Calculations on a substitutional Be impurity at the Cu site (Be_Cu) in 3R-CuLaO2 (x_Be = 6.25%) with r2SCAN yield a theoretical maximum gap around the Fermi energy of 2.630 eV and a theoretical E_gap (HOMO-LUMO) of 0.000 eV.